Relaxed structures from a DFT study of these cases:
- H2 adsorbed on amorphous WO3 with 4.1 OH per nm² (a model of tungsten's native oxide), carrying the product of O-H* + Ru(EtCp)(dmpd) → O-Ru(EtCp)* + Hdmpd
- the reaction Ru(EtCp)* + H2 → RuH* + EtCpH on amorphous WO3 with 4.1 OH per nm² (a model of tungsten's native oxide), carrying the product of O-H* + Ru(EtCp)(dmpd) → O-Ru(EtCp)* + Hdmpd
- the reaction Ru(EtCp)* + H2 → RuH(EtCp)* + H* (with that H on an atom that held the fragment) on amorphous WO3 with 4.1 OH per nm² (a model of tungsten's native oxide), carrying the product of O-H* + Ru(EtCp)(dmpd) → O-Ru(EtCp)* + Hdmpd

They can include metastable forms and reference structures, such as a clean host or a free molecule. Learned potentials proposed many of the starting structures, and made any amorphous part.

A slab (C7H14O75RuW24), relaxed in r2SCAN+rVV10 with the first 41 atoms held:
121
Lattice="13 0 0 -6.5 11.2583 0 0 0 30" pbc="T T F"
O 9.265 6.312 6
O 4.03 7.802 6.834
O 5.082 1.396 6.901
O 6.802 7.093 6.996
W 8.525 6.497 7.505
O 9.619 2.319 7.848
W 5.19 7.299 7.954
O -4.59 11.031 8.09
O 8.461 4.839 8.161
O -3.351 7.589 8.39
W 5.209 1.922 8.495
O -0.436 8.037 8.542
O 4.078 3.421 8.591
O 6.772 2.964 8.651
O 0 2.267 8.779
O 4.562 5.848 8.786
O 1.914 5.646 9.039
W 8.707 3.062 9.056
O 5.324 8.605 9.173
O 6.236 0.538 9.312
O -2.498 9.728 9.434
O 3.776 1.086 9.534
O 7.17 6.813 9.628
W -1.751 8.041 9.59
W 3.144 4.679 9.686
W -3.952 10.958 9.659
O -5.116 9.355 10.006
O -2.032 6.262 10.066
O 8.383 1.628 10.191
O 9.856 3.882 10.182
O 2.038 3.284 10.321
W 0.402 2.379 10.408
O 1.269 0.734 10.642
W 6.707 8.163 10.662
O -0.513 4.042 10.75
W 7.045 0.512 11.014
O 11.819 1.503 11.228
O 2.555 7.682 11.188
O 1.342 10.29 11.179
O 3.686 5.254 11.292
O -0.996 8.367 11.286
O 5.697 9.824 11.372
W -1.935 4.925 11.475
O 5.247 7.287 11.63
O 5.368 0.191 11.737
O -3.506 10.409 11.781
O 9.213 5.732 11.953
O 7.693 7.846 12.201
W 5.101 11.246 12.23
O -1.004 6.121 12.447
W 3.578 7.036 12.361
O 7.234 1.659 12.518
O 3.241 1.695 12.665
O 3.446 10.982 12.727
O 10.641 3.776 12.801
W 3.888 0.147 12.948
O 0.587 2.854 12.963
W -0.724 8.167 13.164
W 8.792 6.758 13.345
O -2.741 7.752 13.296
O 1 8.672 13.38
O 2.376 5.982 13.488
O 3.569 8.438 13.586
O 12.548 0.071 13.704
O -1.367 9.711 13.657
O 7.241 5.834 14.042
O 4.645 5.841 14.113
O 5.315 0.923 14.244
W 6.818 1.879 14.335
O 8.614 2.866 14.302
O 6.086 3.466 14.437
O 7.942 0.009 14.469
O 9.71 5.526 14.535
W 2.403 9.767 14.455
O -3.703 10.895 14.525
W 0.67 3.253 14.642
O 2.552 3.493 14.824
W 10.113 3.686 14.819
O -0.673 7.162 14.818
O -0.96 4.056 14.929
H -1.45 6.584 14.919
O 8.245 8.163 14.855
O 10.85 1.818 14.984
W 3.062 5.309 15.124
O 3.972 10.442 15.336
W 6.078 5.464 15.419
H 0.448 5.839 15.405
O 0.383 1.768 15.599
O 1.071 5.09 15.557
W -4.621 9.765 15.608
W 11.764 0.458 15.777
O 1.819 8.989 15.875
O 6.735 10.411 16.071
O 4.438 4.672 16.189
O 2.885 6.742 16.243
H 2.311 7.559 16.21
O 7.119 1.82 16.251
O 6.115 6.928 16.273
O 9.784 3.866 16.548
H 7.694 1.15 16.634
H 7.184 3.483 16.602
O 7.172 4.475 16.69
O -3.724 9.567 17.045
O 11.425 0.742 17.415
Ru 8.848 4.962 17.959
H 7.274 8.03 18.083
H -2.985 7.534 18.166
C -3.346 6.715 18.774
H -1.543 5.395 19.011
H 6.24 7.108 19.146
C 7.215 7.598 19.082
C -2.584 5.589 19.221
C 8.296 6.587 19.249
C 9.517 4.72 19.917
C 8.219 5.349 19.946
H -4.716 9.231 20.028
H 6.532 9.445 19.984
C 7.329 8.713 20.124
H 9.766 3.756 20.336
H 7.323 4.93 20.382
H 7.257 8.315 21.138

A slab (C7H16O75RuW24), relaxed in r2SCAN+rVV10 with the first 41 atoms held:
123
Lattice="13 0 0 -6.5 11.2583 0 0 0 30" pbc="T T F"
O 9.265 6.312 6
O 4.03 7.802 6.834
O 5.082 1.396 6.901
O 6.802 7.093 6.996
W 8.525 6.497 7.505
O 9.619 2.319 7.848
W 5.19 7.299 7.954
O -4.59 11.031 8.09
O 8.461 4.839 8.161
O -3.351 7.589 8.39
W 5.209 1.922 8.495
O -0.436 8.037 8.542
O 4.078 3.421 8.591
O 6.772 2.964 8.651
O 0 2.267 8.779
O 4.562 5.848 8.786
O 1.914 5.646 9.039
W 8.707 3.062 9.056
O 5.324 8.605 9.173
O 6.236 0.538 9.312
O -2.498 9.728 9.434
O 3.776 1.086 9.534
O 7.17 6.813 9.628
W -1.751 8.041 9.59
W 3.144 4.679 9.686
W -3.952 10.958 9.659
O -5.116 9.355 10.006
O -2.032 6.262 10.066
O 8.383 1.628 10.191
O 9.856 3.882 10.182
O 2.038 3.284 10.321
W 0.402 2.379 10.408
O 1.269 0.734 10.642
W 6.707 8.163 10.662
O -0.513 4.042 10.75
W 7.045 0.512 11.014
O 11.819 1.503 11.228
O 2.555 7.682 11.188
O 1.342 10.29 11.179
O 3.686 5.254 11.292
O -0.996 8.367 11.286
O 5.694 9.824 11.365
W -1.937 4.922 11.476
O 5.245 7.287 11.63
O 5.372 0.187 11.738
O -3.506 10.411 11.776
O 9.208 5.732 11.962
O 7.688 7.845 12.206
W 5.103 11.244 12.229
O -1.009 6.121 12.45
W 3.578 7.035 12.361
O 7.233 1.669 12.514
O 3.248 1.704 12.646
O 3.448 10.978 12.726
O 10.636 3.774 12.795
W 3.884 0.154 12.943
O 0.597 2.856 12.959
W -0.731 8.168 13.163
O -2.746 7.751 13.296
W 8.788 6.758 13.352
O 0.994 8.672 13.379
O 2.382 5.98 13.495
O 3.565 8.437 13.585
O 12.558 0.056 13.698
O -1.375 9.71 13.66
O 7.233 5.839 14.051
O 4.65 5.852 14.133
O 5.311 0.924 14.236
W 6.812 1.884 14.328
O 8.599 2.887 14.318
O 6.07 3.466 14.438
W 2.397 9.767 14.45
O 7.937 0.011 14.459
O -3.72 10.919 14.51
W 0.673 3.258 14.638
O 9.702 5.531 14.552
O 2.557 3.497 14.832
W 10.113 3.689 14.828
O -0.684 7.155 14.816
O 10.856 1.812 14.93
O -0.958 4.061 14.913
H -1.44 6.546 14.882
O 8.242 8.176 14.86
W 3.067 5.312 15.133
O 3.963 10.444 15.334
W 6.087 5.455 15.437
H 0.45 5.842 15.406
O 0.38 1.774 15.593
O 1.072 5.093 15.56
W -4.639 9.79 15.596
W 11.751 0.467 15.763
O 1.813 8.991 15.871
O 6.716 10.421 16.076
O 7.105 1.797 16.247
O 4.442 4.676 16.205
H 2.311 7.562 16.214
O 2.884 6.744 16.256
O 6.146 6.906 16.319
H 7.689 1.121 16.605
H 7.173 3.453 16.564
O 9.82 3.84 16.551
O 7.194 4.44 16.661
O -3.738 9.608 17.03
H -2.818 7.149 17.208
O 11.393 0.784 17.391
H 7.633 7.328 17.983
Ru 8.833 4.717 18.123
C -3.247 6.673 18.076
C 8.412 6.808 18.521
H 8.151 3.155 18.637
H 8.972 3.152 18.869
H -1.541 5.492 18.96
C -2.574 5.802 19.005
H 5.656 5.107 19.067
H 5.583 6.865 19.105
C 5.68 5.975 19.728
C 8.21 6.054 19.721
C 9.477 5.438 20.012
H 4.809 5.932 20.383
C 6.966 5.995 20.548
H 9.672 4.782 20.848
H 7.016 5.112 21.191
H 6.96 6.863 21.22

A slab (C7H16O75RuW24), relaxed in r2SCAN+rVV10 with the first 41 atoms held:
123
Lattice="13 0 0 -6.5 11.2583 0 0 0 30" pbc="T T F"
O 9.265 6.312 6
O 4.03 7.802 6.834
O 5.082 1.396 6.901
O 6.802 7.093 6.996
W 8.525 6.497 7.505
O 9.619 2.319 7.848
W 5.19 7.299 7.954
O -4.59 11.031 8.09
O 8.461 4.839 8.161
O -3.351 7.589 8.39
W 5.209 1.922 8.495
O -0.436 8.037 8.542
O 4.078 3.421 8.591
O 6.772 2.964 8.651
O 0 2.267 8.779
O 4.562 5.848 8.786
O 1.914 5.646 9.039
W 8.707 3.062 9.056
O 5.324 8.605 9.173
O 6.236 0.538 9.312
O -2.498 9.728 9.434
O 3.776 1.086 9.534
O 7.17 6.813 9.628
W -1.751 8.041 9.59
W 3.144 4.679 9.686
W -3.952 10.958 9.659
O -5.116 9.355 10.006
O -2.032 6.262 10.066
O 8.383 1.628 10.191
O 9.856 3.882 10.182
O 2.038 3.284 10.321
W 0.402 2.379 10.408
O 1.269 0.734 10.642
W 6.707 8.163 10.662
O -0.513 4.042 10.75
W 7.045 0.512 11.014
O 11.819 1.503 11.228
O 2.555 7.682 11.188
O 1.342 10.29 11.179
O 3.686 5.254 11.292
O -0.996 8.367 11.286
O 5.687 9.831 11.325
W -1.93 4.913 11.489
O 5.265 7.294 11.642
O 5.371 0.167 11.731
O -3.511 10.421 11.771
O 9.222 5.714 12.055
O 7.727 7.885 12.214
W 5.116 11.235 12.226
W 3.579 7.035 12.362
O 7.204 1.671 12.502
O -1.002 6.123 12.452
O 3.274 1.734 12.597
O 3.464 10.948 12.718
O 10.665 3.771 12.805
W 3.884 0.18 12.923
O 0.587 2.888 12.955
W -0.737 8.165 13.161
W 8.749 6.795 13.373
O -2.725 7.7 13.373
O 0.983 8.675 13.366
O 2.359 5.981 13.473
O 3.555 8.424 13.587
O -1.404 9.7 13.65
O 6.11 11.225 13.675
O 7.174 5.896 13.992
O 4.617 5.841 14.092
O 5.3 0.918 14.243
O 8.557 2.934 14.212
W 6.789 1.911 14.316
O 7.939 0.017 14.438
O 6.021 3.479 14.391
W 2.38 9.768 14.446
O -3.775 10.981 14.459
W 0.646 3.269 14.638
O 10.883 1.736 14.712
O 9.6 5.521 14.738
W 10.076 3.622 14.845
O -0.636 7.157 14.832
O 2.534 3.497 14.863
O -4.742 8.214 14.894
O -1 4.036 14.95
H -1.429 6.608 14.958
W 3.047 5.314 15.109
H 0.435 5.893 15.275
O 3.95 10.418 15.332
W 6.064 5.484 15.409
O 1.038 5.132 15.491
O 0.378 1.758 15.553
W -4.661 9.861 15.574
W 11.732 0.466 15.693
O 1.784 8.986 15.86
O 6.689 10.428 16.093
O 7.157 1.867 16.211
O 4.451 4.695 16.183
O 2.866 6.738 16.239
H 2.295 7.56 16.197
O 6.086 6.95 16.261
H 7.302 3.528 16.527
O 7.311 4.525 16.529
H 7.916 1.381 16.556
O 9.807 3.168 16.572
Ru 9.428 5.16 16.882
O -3.723 9.781 16.995
H -2.676 7.927 17.149
O 11.354 0.88 17.294
H -0.808 5.978 17.31
C -2.772 7.01 17.708
C -1.788 5.967 17.763
H 7.571 8.015 17.896
H 0.563 3.031 17.997
H 0.865 3.705 18.092
C 9.084 6.63 18.463
C -2.326 4.93 18.583
H -1.868 3.967 18.754
C 7.869 7.435 18.768
C 9.363 5.309 18.997
H 7.038 6.759 18.983
H 8.693 4.729 19.615
H -4.088 9.082 19.713
C 8.118 8.374 19.952
H 7.214 8.939 20.182
H 8.41 7.816 20.844

A slab (C7H14O75RuW24), relaxed in r2SCAN+rVV10 with the first 41 atoms held:
121
Lattice="13 0 0 -6.5 11.2583 0 0 0 30" pbc="T T F"
O 9.265 6.312 6
O 4.03 7.802 6.834
O 5.082 1.396 6.901
O 6.802 7.093 6.996
W 8.525 6.497 7.505
O 9.619 2.319 7.848
W 5.19 7.299 7.954
O -4.59 11.031 8.09
O 8.461 4.839 8.161
O -3.351 7.589 8.39
W 5.209 1.922 8.495
O -0.436 8.037 8.542
O 4.078 3.421 8.591
O 6.772 2.964 8.651
O 0 2.267 8.779
O 4.562 5.848 8.786
O 1.914 5.646 9.039
W 8.707 3.062 9.056
O 5.324 8.605 9.173
O 6.236 0.538 9.312
O -2.498 9.728 9.434
O 3.776 1.086 9.534
O 7.17 6.813 9.628
W -1.751 8.041 9.59
W 3.144 4.679 9.686
W -3.952 10.958 9.659
O -5.116 9.355 10.006
O -2.032 6.262 10.066
O 8.383 1.628 10.191
O 9.856 3.882 10.182
O 2.038 3.284 10.321
W 0.402 2.379 10.408
O 1.269 0.734 10.642
W 6.707 8.163 10.662
O -0.513 4.042 10.75
W 7.045 0.512 11.014
O 11.819 1.503 11.228
O 2.555 7.682 11.188
O 1.342 10.29 11.179
O 3.686 5.254 11.292
O -0.996 8.367 11.286
O 5.697 9.824 11.373
W -1.935 4.926 11.475
O 5.246 7.287 11.63
O 5.369 0.19 11.737
O -3.507 10.41 11.78
O 9.212 5.732 11.953
O 7.692 7.846 12.202
W 5.101 11.246 12.23
O -1.005 6.121 12.447
W 3.578 7.035 12.361
O 7.233 1.659 12.518
O 3.243 1.697 12.66
O 3.445 10.982 12.727
O 10.641 3.776 12.801
W 3.887 0.149 12.947
O 0.586 2.852 12.963
W -0.725 8.168 13.164
W 8.793 6.758 13.345
O -2.741 7.753 13.293
O 0.999 8.672 13.381
O 2.375 5.981 13.487
O 3.568 8.437 13.586
O 12.547 0.071 13.704
O -1.368 9.712 13.657
O 7.241 5.836 14.044
O 4.644 5.84 14.113
O 5.314 0.924 14.243
W 6.818 1.879 14.335
O 8.614 2.866 14.3
O 6.087 3.467 14.438
O 7.941 0.009 14.469
O 9.711 5.527 14.534
W 2.402 9.766 14.455
O -3.706 10.899 14.521
W 0.669 3.252 14.642
O 2.552 3.492 14.823
W 10.113 3.686 14.819
O -0.676 7.163 14.818
O -0.961 4.056 14.93
H -1.452 6.584 14.918
O 8.249 8.163 14.857
O 10.848 1.819 14.988
W 3.061 5.308 15.124
O 3.971 10.442 15.336
W 6.077 5.465 15.42
H 0.447 5.837 15.409
O 0.382 1.768 15.6
O 1.071 5.088 15.559
W -4.619 9.768 15.607
W 11.764 0.456 15.778
O 1.818 8.989 15.875
O 6.736 10.411 16.071
O 4.437 4.671 16.189
O 2.885 6.741 16.242
H 2.31 7.559 16.21
O 7.12 1.82 16.251
O 6.11 6.93 16.272
O 9.78 3.871 16.546
H 7.691 1.147 16.634
H 7.184 3.485 16.603
O 7.17 4.477 16.693
O -3.718 9.575 17.042
O 11.425 0.738 17.417
Ru 8.849 4.967 17.958
H 7.287 8.043 18.048
H -2.959 7.529 18.137
C -3.329 6.72 18.754
H -1.541 5.383 19.009
H 6.259 7.152 19.142
C 7.238 7.631 19.056
C -2.58 5.591 19.216
C 8.31 6.612 19.229
C 9.511 4.741 19.922
C 8.22 5.384 19.942
H 6.581 9.5 19.933
H -4.667 9.275 19.953
C 7.375 8.765 20.074
H 9.748 3.778 20.351
H 7.32 4.98 20.382
H 7.317 8.388 21.097

A slab (C7H14O75RuW24), relaxed in r2SCAN+rVV10 with the first 41 atoms held:
121
Lattice="13 0 0 -6.5 11.2583 0 0 0 30" pbc="T T F"
O 9.265 6.312 6
O 4.03 7.802 6.834
O 5.082 1.396 6.901
O 6.802 7.093 6.996
W 8.525 6.497 7.505
O 9.619 2.319 7.848
W 5.19 7.299 7.954
O -4.59 11.031 8.09
O 8.461 4.839 8.161
O -3.351 7.589 8.39
W 5.209 1.922 8.495
O -0.436 8.037 8.542
O 4.078 3.421 8.591
O 6.772 2.964 8.651
O 0 2.267 8.779
O 4.562 5.848 8.786
O 1.914 5.646 9.039
W 8.707 3.062 9.056
O 5.324 8.605 9.173
O 6.236 0.538 9.312
O -2.498 9.728 9.434
O 3.776 1.086 9.534
O 7.17 6.813 9.628
W -1.751 8.041 9.59
W 3.144 4.679 9.686
W -3.952 10.958 9.659
O -5.116 9.355 10.006
O -2.032 6.262 10.066
O 8.383 1.628 10.191
O 9.856 3.882 10.182
O 2.038 3.284 10.321
W 0.402 2.379 10.408
O 1.269 0.734 10.642
W 6.707 8.163 10.662
O -0.513 4.042 10.75
W 7.045 0.512 11.014
O 11.819 1.503 11.228
O 2.555 7.682 11.188
O 1.342 10.29 11.179
O 3.686 5.254 11.292
O -0.996 8.367 11.286
O 5.695 9.823 11.37
W -1.936 4.924 11.477
O 5.247 7.287 11.632
O 5.37 0.192 11.739
O -3.506 10.41 11.78
O 9.212 5.732 11.956
O 7.696 7.846 12.198
W 5.102 11.246 12.23
O -1.005 6.121 12.448
W 3.579 7.036 12.361
O 7.238 1.663 12.517
O 3.242 1.696 12.663
O 3.447 10.983 12.728
O 10.639 3.776 12.801
W 3.886 0.147 12.949
O 0.593 2.856 12.961
W -0.724 8.166 13.164
W 8.79 6.758 13.347
O -2.741 7.748 13.304
O 0.998 8.672 13.38
O 2.381 5.981 13.493
O 3.568 8.44 13.584
O 12.553 0.066 13.701
O -1.367 9.711 13.655
O 7.232 5.846 14.04
O 4.647 5.86 14.129
O 5.314 0.922 14.243
W 6.816 1.88 14.33
O 8.613 2.868 14.317
O 6.08 3.466 14.426
O 7.94 0.009 14.468
O 9.7 5.523 14.544
W 2.403 9.768 14.455
O -3.703 10.898 14.524
W 0.674 3.257 14.64
O 2.557 3.497 14.827
W 10.118 3.685 14.827
O -0.67 7.163 14.821
O 8.233 8.167 14.846
O -0.957 4.061 14.922
H -1.447 6.587 14.926
O 10.856 1.818 14.966
W 3.064 5.312 15.131
O 3.971 10.444 15.335
W 6.082 5.458 15.423
H 0.45 5.842 15.408
O 0.384 1.772 15.596
O 1.074 5.093 15.559
W -4.626 9.767 15.603
W 11.765 0.461 15.773
O 1.821 8.987 15.874
O 6.733 10.416 16.074
O 4.442 4.67 16.195
H 2.313 7.56 16.219
O 7.112 1.819 16.251
O 2.886 6.74 16.257
O 6.151 6.894 16.329
H 7.71 1.167 16.63
H 7.217 3.444 16.564
O 9.813 3.85 16.563
O 7.196 4.44 16.643
O -3.73 9.558 17.037
O 11.417 0.757 17.406
Ru 8.834 5.069 17.857
H -2.459 7.335 18.131
H 7.881 7.717 18.295
C -3.146 6.712 18.685
C 8.432 6.926 18.78
H 6.112 3.75 19.022
H 5.835 6.258 19.098
C -2.826 5.536 19.423
H -1.849 5.09 19.529
C 7.856 5.884 19.561
C 8.939 5.001 19.933
C 6.403 5.726 19.867
C 5.93 4.28 19.959
H 4.859 4.243 20.16
H 8.84 4.082 20.492
H 6.436 3.74 20.761
H 6.194 6.242 20.813

A slab (C7H16O75RuW24), relaxed in r2SCAN+rVV10 with the first 41 atoms held:
123
Lattice="13 0 0 -6.5 11.2583 0 0 0 30" pbc="T T F"
O 9.265 6.312 6
O 4.03 7.802 6.834
O 5.082 1.396 6.901
O 6.802 7.093 6.996
W 8.525 6.497 7.505
O 9.619 2.319 7.848
W 5.19 7.299 7.954
O -4.59 11.031 8.09
O 8.461 4.839 8.161
O -3.351 7.589 8.39
W 5.209 1.922 8.495
O -0.436 8.037 8.542
O 4.078 3.421 8.591
O 6.772 2.964 8.651
O 0 2.267 8.779
O 4.562 5.848 8.786
O 1.914 5.646 9.039
W 8.707 3.062 9.056
O 5.324 8.605 9.173
O 6.236 0.538 9.312
O -2.498 9.728 9.434
O 3.776 1.086 9.534
O 7.17 6.813 9.628
W -1.751 8.041 9.59
W 3.144 4.679 9.686
W -3.952 10.958 9.659
O -5.116 9.355 10.006
O -2.032 6.262 10.066
O 8.383 1.628 10.191
O 9.856 3.882 10.182
O 2.038 3.284 10.321
W 0.402 2.379 10.408
O 1.269 0.734 10.642
W 6.707 8.163 10.662
O -0.513 4.042 10.75
W 7.045 0.512 11.014
O 11.819 1.503 11.228
O 2.555 7.682 11.188
O 1.342 10.29 11.179
O 3.686 5.254 11.292
O -0.996 8.367 11.286
O 5.687 9.832 11.326
W -1.93 4.913 11.488
O 5.264 7.295 11.642
O 5.37 0.168 11.728
O -3.512 10.418 11.77
O 9.222 5.716 12.053
O 7.726 7.885 12.215
W 5.116 11.236 12.227
W 3.579 7.036 12.362
O 7.209 1.665 12.504
O -1.002 6.123 12.452
O 3.27 1.733 12.591
O 3.464 10.95 12.722
O 10.661 3.769 12.801
W 3.883 0.181 12.919
O 0.588 2.878 12.947
W -0.735 8.166 13.161
W 8.752 6.796 13.372
O -2.724 7.703 13.371
O 0.985 8.68 13.366
O 2.36 5.983 13.477
O 3.556 8.426 13.586
O -1.402 9.701 13.65
O 6.112 11.228 13.675
O 7.178 5.897 13.994
O 4.62 5.843 14.093
O 5.296 0.922 14.235
O 8.556 2.934 14.219
W 6.785 1.914 14.317
O 7.935 0.016 14.447
O 6.023 3.484 14.383
W 2.378 9.77 14.447
O -3.774 10.983 14.458
W 0.648 3.269 14.629
O 10.889 1.739 14.708
O 9.603 5.521 14.734
O 2.538 3.498 14.848
W 10.079 3.622 14.843
O -0.633 7.158 14.831
O -0.996 4.042 14.936
O -4.738 8.215 14.896
H -1.423 6.603 14.953
W 3.051 5.311 15.11
H 0.441 5.882 15.295
O 3.95 10.422 15.334
W 6.067 5.484 15.409
O 1.044 5.121 15.507
O 0.382 1.768 15.558
W -4.658 9.863 15.574
W 11.734 0.467 15.69
O 1.786 8.983 15.86
O 6.691 10.43 16.09
O 7.127 1.87 16.211
O 4.455 4.691 16.182
O 2.87 6.736 16.239
H 2.298 7.558 16.197
O 6.088 6.949 16.265
H 7.305 3.528 16.534
O 7.314 4.524 16.53
H 7.801 1.3 16.602
O 9.822 3.172 16.571
Ru 9.437 5.161 16.878
O -3.723 9.787 16.997
H -2.693 7.94 17.157
O 11.36 0.882 17.292
H -0.806 6.01 17.303
C -2.778 7.018 17.71
C -1.785 5.984 17.756
H 1.915 11.089 17.824
H 9.013 0.276 17.871
H 7.57 8.011 17.915
C 9.086 6.625 18.467
C -2.309 4.939 18.574
H -1.839 3.98 18.742
C 7.865 7.419 18.779
C 9.378 5.303 18.994
H 7.036 6.736 18.981
H 8.717 4.715 19.613
H -4.105 9.056 19.755
C 8.104 8.341 19.978
H 7.196 8.897 20.212
H 8.394 7.772 20.863

A slab (C7H16O75RuW24), relaxed in r2SCAN+rVV10 with the first 41 atoms held:
123
Lattice="13 0 0 -6.5 11.2583 0 0 0 30" pbc="T T F"
O 9.265 6.312 6
O 4.03 7.802 6.834
O 5.082 1.396 6.901
O 6.802 7.093 6.996
W 8.525 6.497 7.505
O 9.619 2.319 7.848
W 5.19 7.299 7.954
O -4.59 11.031 8.09
O 8.461 4.839 8.161
O -3.351 7.589 8.39
W 5.209 1.922 8.495
O -0.436 8.037 8.542
O 4.078 3.421 8.591
O 6.772 2.964 8.651
O 0 2.267 8.779
O 4.562 5.848 8.786
O 1.914 5.646 9.039
W 8.707 3.062 9.056
O 5.324 8.605 9.173
O 6.236 0.538 9.312
O -2.498 9.728 9.434
O 3.776 1.086 9.534
O 7.17 6.813 9.628
W -1.751 8.041 9.59
W 3.144 4.679 9.686
W -3.952 10.958 9.659
O -5.116 9.355 10.006
O -2.032 6.262 10.066
O 8.383 1.628 10.191
O 9.856 3.882 10.182
O 2.038 3.284 10.321
W 0.402 2.379 10.408
O 1.269 0.734 10.642
W 6.707 8.163 10.662
O -0.513 4.042 10.75
W 7.045 0.512 11.014
O 11.819 1.503 11.228
O 2.555 7.682 11.188
O 1.342 10.29 11.179
O 3.686 5.254 11.292
O -0.996 8.367 11.286
O 5.69 9.831 11.327
W -1.931 4.913 11.488
O 5.264 7.295 11.642
O 5.372 0.167 11.731
O -3.511 10.42 11.771
O 9.222 5.716 12.054
O 7.726 7.885 12.214
W 5.119 11.236 12.227
W 3.578 7.035 12.362
O 7.204 1.672 12.502
O -1.003 6.123 12.452
O 3.276 1.734 12.595
O 3.467 10.948 12.718
O 10.662 3.769 12.801
W 3.884 0.18 12.922
O 0.586 2.876 12.952
W -0.736 8.165 13.161
W 8.75 6.796 13.373
O -2.726 7.703 13.373
O 0.984 8.676 13.366
O 2.358 5.982 13.476
O 3.555 8.424 13.587
O -1.404 9.7 13.651
O 6.113 11.228 13.677
O 7.176 5.895 13.993
O 4.618 5.84 14.091
O 5.3 0.919 14.243
O 8.557 2.936 14.214
W 6.788 1.911 14.316
O 7.94 0.019 14.436
O 6.021 3.479 14.392
W 2.379 9.769 14.444
O -3.776 10.983 14.459
W 0.645 3.268 14.634
O 10.886 1.739 14.71
O 9.601 5.522 14.734
W 10.078 3.623 14.842
O -0.635 7.157 14.831
O 2.535 3.498 14.851
O -0.999 4.043 14.939
O -4.744 8.218 14.893
H -1.426 6.605 14.955
W 3.048 5.312 15.109
H 0.438 5.883 15.295
O 3.951 10.419 15.328
W 6.064 5.484 15.408
O 1.042 5.122 15.507
O 0.376 1.769 15.567
W -4.662 9.864 15.574
W 11.73 0.467 15.695
O 1.784 8.99 15.86
O 6.689 10.434 16.096
O 7.158 1.865 16.211
O 4.451 4.694 16.183
O 2.867 6.741 16.233
H 2.295 7.562 16.196
O 6.085 6.95 16.262
H 7.301 3.529 16.529
O 7.309 4.525 16.531
H 7.914 1.375 16.555
O 9.813 3.169 16.569
Ru 9.432 5.161 16.876
O -3.723 9.784 16.994
H -2.682 7.934 17.149
O 11.34 0.874 17.293
H -0.806 5.995 17.302
C -2.773 7.014 17.705
C -1.785 5.975 17.754
H 7.568 8.005 17.898
C 9.088 6.629 18.463
C -2.315 4.936 18.575
H -1.851 3.975 18.746
C 7.871 7.43 18.771
C 9.374 5.308 18.994
H 7.043 6.751 18.992
H 8.71 4.726 19.615
H -4.089 9.084 19.708
C 8.119 8.375 19.951
H 7.214 8.938 20.178
H -1.321 7.651 20.527
H 8.415 7.823 20.845
H -1.474 7.118 21.021

A slab (C7H14O75RuW24), relaxed in r2SCAN+rVV10 with the first 41 atoms held:
121
Lattice="13 0 0 -6.5 11.2583 0 0 0 30" pbc="T T F"
O 9.265 6.312 6
O 4.03 7.802 6.834
O 5.082 1.396 6.901
O 6.802 7.093 6.996
W 8.525 6.497 7.505
O 9.619 2.319 7.848
W 5.19 7.299 7.954
O -4.59 11.031 8.09
O 8.461 4.839 8.161
O -3.351 7.589 8.39
W 5.209 1.922 8.495
O -0.436 8.037 8.542
O 4.078 3.421 8.591
O 6.772 2.964 8.651
O 0 2.267 8.779
O 4.562 5.848 8.786
O 1.914 5.646 9.039
W 8.707 3.062 9.056
O 5.324 8.605 9.173
O 6.236 0.538 9.312
O -2.498 9.728 9.434
O 3.776 1.086 9.534
O 7.17 6.813 9.628
W -1.751 8.041 9.59
W 3.144 4.679 9.686
W -3.952 10.958 9.659
O -5.116 9.355 10.006
O -2.032 6.262 10.066
O 8.383 1.628 10.191
O 9.856 3.882 10.182
O 2.038 3.284 10.321
W 0.402 2.379 10.408
O 1.269 0.734 10.642
W 6.707 8.163 10.662
O -0.513 4.042 10.75
W 7.045 0.512 11.014
O 11.819 1.503 11.228
O 2.555 7.682 11.188
O 1.342 10.29 11.179
O 3.686 5.254 11.292
O -0.996 8.367 11.286
O 5.698 9.824 11.373
W -1.935 4.925 11.475
O 5.246 7.287 11.63
O 5.368 0.19 11.737
O -3.507 10.41 11.78
O 9.212 5.732 11.953
O 7.693 7.845 12.202
W 5.101 11.246 12.231
O -1.005 6.121 12.447
W 3.578 7.035 12.361
O 7.233 1.659 12.518
O 3.243 1.697 12.661
O 3.446 10.982 12.727
O 10.641 3.776 12.801
W 3.887 0.148 12.947
O 0.586 2.853 12.964
W -0.725 8.167 13.164
W 8.792 6.758 13.345
O -2.741 7.752 13.295
O 0.999 8.672 13.38
O 2.376 5.981 13.487
O 3.569 8.437 13.586
O 12.547 0.071 13.704
O -1.368 9.711 13.657
O 7.242 5.835 14.045
O 4.645 5.839 14.113
O 5.314 0.924 14.243
W 6.818 1.879 14.336
O 8.614 2.866 14.3
O 6.086 3.467 14.439
O 7.942 0.009 14.469
O 9.711 5.526 14.535
W 2.402 9.766 14.456
O -3.706 10.899 14.521
W 0.669 3.253 14.643
O 2.552 3.493 14.825
W 10.112 3.686 14.819
O -0.675 7.162 14.818
O -0.961 4.056 14.931
H -1.451 6.584 14.919
O 8.247 8.164 14.857
O 10.849 1.818 14.986
W 3.062 5.308 15.124
O 3.971 10.441 15.337
W 6.078 5.464 15.421
H 0.447 5.839 15.404
O 0.381 1.768 15.601
O 1.071 5.091 15.556
W -4.62 9.768 15.607
W 11.764 0.457 15.778
O 1.818 8.989 15.875
O 6.736 10.412 16.073
O 4.437 4.671 16.19
O 2.885 6.741 16.243
H 2.31 7.559 16.21
O 7.12 1.819 16.251
O 6.111 6.929 16.273
O 9.781 3.867 16.548
H 7.694 1.147 16.632
H 7.184 3.485 16.605
O 7.17 4.477 16.695
O -3.718 9.575 17.041
O 11.424 0.74 17.416
Ru 8.851 4.969 17.956
H 7.267 8.024 18.045
H -2.962 7.535 18.119
C -3.324 6.726 18.74
H -1.531 5.394 18.981
C 7.245 7.635 19.062
C -2.568 5.6 19.198
C 8.321 6.617 19.23
H 6.269 7.16 19.187
C 9.532 4.749 19.914
C 8.24 5.39 19.946
H -4.629 9.292 19.892
H 6.621 9.525 19.917
C 7.416 8.79 20.052
H 9.775 3.789 20.346
H 7.345 4.986 20.396
H 7.385 8.434 21.084
